DFT results

Q: What does r2SCAN+rVV10 give for a (021)-oriented surface of β-ZrNiH (No. 63) (no spin)?
A: The work function Φ is 4.14 eV.

Task: estimate the DFT-PBE result for a (111)-oriented surface of La3 Y1 (No. 221).
Answer: work function Φ 3.17 eV